Compound	Space group	Case	Theory	Remark	Result
capture of a free electron by vapor-phase In(SH)2 with dissociation to In(SH)⁻ + SH	-	-	r²SCAN-D4//ωB97X-D3(BJ)	not checked against measurements	thermochemical threshold energy at 0 K 0.96 eV
RuO4 + NH3 → RuO2(NH2O)(OH) (addition, gas phase)	-	-	ωB97M-V//ωB97X-D3(BJ)	-	Eckart tunneling factor at the highest transition state (100 °C) 2.2; Eckart tunneling factor at the highest transition state (200 °C) 1.6; Eckart tunneling factor at the highest transition state (300 °C) 1.4; Eckart tunneling factor at the highest transition state (400 °C) 1.2
gas-phase dissociative ionization e⁻ + BMe(OtBu) → B(OtBu)⁺ (as loosely held pieces) + CH3 + 2 e⁻	-	-	CCSD(T)//ωB97X-D3(BJ)	not checked against measurements	thermochemical threshold energy at 0 K 10.53 eV
amorphous phase of InGaZnO4 (270 K/ps quench)	-	O atom (bonded to 2 In and 1 Ga; 3.63 Å from the defect) at an O vacancy holding two H (charge 0; as two H on metals; the missing O was bonded to 2 In and 2 Ga; nearest metals Ga at 1.8 Å, In at 2.1 Å, Ga at 2.4 Å, In at 2.5 Å and In at 3.6 Å)	LAK on r²SCAN geometries	such values missed their lab check; a learned potential made the glass	quadrupole coupling C_Q of ¹⁷O 4.66 MHz
hydrogen adatom on a single layer of MoSi2N4 in vacuum, with no substrate	-	-	dielectric-dependent range-separated hybrid r²SCAN	-	most stable charge with Fermi level in mid gap 1 e; highest stable charge 1 e; lowest stable charge -1 e
beta-silicon nitride	P6_3/m	vacancy-vacancy pair (VN–VSi), in its lowest form at each charge	HSE06	not checked against measurements	transition level above valence band (-1/-3) 2.42 eV; pressure coefficient of the transition level's height above the valence band (-1/-3) 20 meV/GPa; pressure coefficient of the transition level's depth below the conduction band (-1/-3) -6 meV/GPa
c-silicon	-	Ti in an interstitial position (Ti_i), charge +2, spin 1, about C3v symmetry, nucleus: Si with 4 Si at 2.35 to 2.36 Å, 4.51 Å from the atom with the most spin, mean of 6 alike	HSE06	the isotropic part lacks core polarization	isotropic ²⁹Si hyperfine coupling a -3.19 MHz; axial ²⁹Si hyperfine coupling b (A∥ = a + 2b) -0.21 MHz
near-interfacial V_O in an amorphous HfO2/Al2O3 bilayer, both layers amorphous	-	1.9 Å into the amorphous Al2O3 from interface 1, total charge 0, reaction: the O vacancy + H2 → 2 H on its cations	r2SCAN	one path at one site in one model; not checked against measurements	energy of the initial state relative to the neutral site alone and H2 in the gas -0.15 eV; energy of the transition state relative to the neutral site alone and H2 in the gas 0.65 eV; energy of the final state relative to the neutral site alone and H2 in the gas -1.40 eV
Si0.5Ge0.5(100)-(2×1), with one H on each dimer atom	-	C atom (in C3H7O2; bonded to H, 2 O and C) of reacted EtCOOH (turned into C3H7O2 (with H from the slab, on Si)), coverage 0.82 per nm²	HSE06 ΔSCF on r²SCAN+rVV10 geometries	not checked against measurements; one random arrangement of the alloy; other products may be lower	core-level C 1s binding-energy shift (relative to C bonded to 2 O and C in gaseous EtCOOH) -2.69 eV
vapor-phase ligand metathesis of InCl3 with SiH2Cl2 giving InHCl2 and SiHCl3	-	-	transition-state theory with Eckart tunneling on ωB97M-V//ωB97X-D3(BJ)	not checked against measurements	log10 of the reaction probability per collision (100 °C, high-pressure limit) -15.2; log10 of the reaction probability per collision (200 °C, high-pressure limit) -13.2; log10 of the reaction probability per collision (300 °C, high-pressure limit) -11.8; log10 of the reaction probability per collision (400 °C, high-pressure limit) -10.9
the gas-phase abstraction Al(CH3)2Cl + H → Al(CH2)(CH3)Cl + H2	-	-	transition-state theory with Eckart tunneling on ωB97M-V//ωB97X-D3(BJ)	-	log10 of the reaction probability per collision (100 °C, high-pressure limit) -6.3; log10 of the reaction probability per collision (200 °C, high-pressure limit) -5.5; log10 of the reaction probability per collision (300 °C, high-pressure limit) -4.9; log10 of the reaction probability per collision (400 °C, high-pressure limit) -4.4
gas-phase reaction W(CO)3 → W(CO)2 + CO	-	-	ωB97M(2)//PBE0-D3(BJ)	this method missed its lab check	bond dissociation enthalpy at 298 K 273.1 kJ/mol
hexagonal Ru1 Sb3 Zr5	P6_3/mcm	r2SCAN structure	r2SCAN	-	ballistic conductance per area (across the (0001) plane) 0.468 ×10¹⁵ S/m²; ballistic conductance per area (across the (10-10) plane) 0.310 ×10¹⁵ S/m²; ballistic conductance per area (across the (11-20) plane) 0.312 ×10¹⁵ S/m²; ballistic conductance per area (across the (10-11) plane) 0.422 ×10¹⁵ S/m²
gaseous TaF5(NCMe)	-	NCMe: acetonitrile	PBE0-D3(BJ)	-	dipole moment 8.39 D; HOMO energy -10.80 eV; calculated HOMO-LUMO gap 9.13 eV; zero-point energy 152.9 kJ/mol; standard entropy at 298 K 447 J/(mol K); harmonic wavenumber of the strongest infrared band 645 cm-1
bcc Mo(100) slab with one H adsorbate atom per surface supercell	-	159 Å² surface cell	LAK + Boltzmann transport	the same calculation in r2SCAN missed its lab check; the bare face reconstructs in this cell	diffuseness 1 - p of electron scattering (share of drift momentum lost, 0 if specular) 0.676; added resistivity times thickness per surface of a thick film 9.09 μΩ cm nm; diffuse-scattering cross-section per defect 7.0 Å²; rise in resistivity times thickness over the clean surface's, scaled to one defect per nm² 0.94 μΩ cm nm
gaseous NbH(N(CH3)2)4	-	-	ωB97X-D3(BJ)	-	dipole moment 1.85 D
stack of 5 WSe2 monolayers arranged as AbA BcB AbA BaB AbA	-	sites lettered from the bottom, anions in capitals	r²SCAN+rVV10	not checked against measurements	mean electrostatic potential at layer 2's atoms minus layer 1's (from the bottom) -38.7 mV; electron transfer upward from layer 1 to layer 2 1.35 ×10¹² cm⁻²; mean electrostatic potential at layer 3's atoms minus layer 2's (from the bottom) 46.8 mV; electron transfer upward from layer 2 to layer 3 -1.46 ×10¹² cm⁻²; mean electrostatic potential at layer 4's atoms minus layer 3's (from the bottom) 0.2 mV; electron transfer upward from layer 3 to layer 4 0.02 ×10¹² cm⁻²
amorphous WO3 with an OH density of 4.1 nm⁻², as a model of native W oxide	-	reaction [C4H9S]* + MoCl5 → Cl* + [C4H9S]MoCl4 at a full inhibitor layer of butanethiol (bound by BuSH + OH* → C4H9S* + H2O; 4.1 per nm²), 1.46 nm² cell	optB88-vdW//r²SCAN+rVV10	not checked against measurements; a lower path may exist; an unconfirmed saddle; one patch of a glass that a learned potential made	transition-state energy (relative to the separated reactants) 0.15 eV; activation barrier (from the adsorbed state) 1.01 eV
trigonal diniobium carbide (Nb2C)	P-3m1	-	RPBE + Boltzmann transport with electron-phonon scattering	the same calculation in r2SCAN missed its lab check; the lattice has imaginary phonons at 295 K in one or more functionals	phonon-limited resistivity at 295 K (along a) 35.0 μΩ cm; phonon-limited resistivity at 295 K (along c) 30.8 μΩ cm; phonon-limited resistivity at 295 K (from the conductivity's mean over directions) 33.5 μΩ cm; electron mean free path at 295 K, as ρλ over the phonon-limited resistivity 6.74 nm
gas-phase dissociative electron attachment e⁻ + Si(NMe2)3(NEtMe) → Si(NMe2)3⁻ + NEtMe	-	-	r²SCAN-D4//ωB97X-D3(BJ)	not checked against measurements	thermochemical threshold energy at 0 K 2.93 eV
gas-phase dissociation HfMeF → HfF + CH3	-	-	ωB97M-V//ωB97X-D3(BJ)	not checked against measurements; the spin-orbit correction may lower a closed shell slightly too much	bond dissociation energy at 0 K 2.91 eV
amorphous multicomponent oxide with In, Ga and Zn cations in a mole ratio of 2:1:3	-	Ga atom (bonded to 4 O at 1.82 to 1.85 Å), defect-free, quenched sample 1	r2SCAN	such values missed their lab check; a learned potential made the glass	quadrupole coupling C_Q of ⁷¹Ga 16.9 MHz; field-gradient asymmetry η 0.46
Rh(CH3NC(CH3)NCH2)(CO)2 adsorbed on the Rh(111) surface	-	-	rev-vdW-DF2	a bond is so stretched that an adsorbate may be little more than its pieces; a ligand is bound by another atom than usual	net Bader charge on the adsorbate -0.61 e; work function change on adsorption (one adsorbate per 1.57 nm²) -0.55 eV; highest harmonic wavenumber of the adsorbate 3028 cm-1
free-standing (001) slab of polar orthorhombic (Pca21) HfO2 with 8 cation layers	-	polar axis c, 1×2 cell, with 1 × (O²⁻ added on the positive face and O²⁻ taken off on the negative face) per 52 Å² cell	r²SCAN+rVV10	not checked against measurements	spacing between cation layers 7 and 8 (counted from the polarization's positive face) 2.480 Å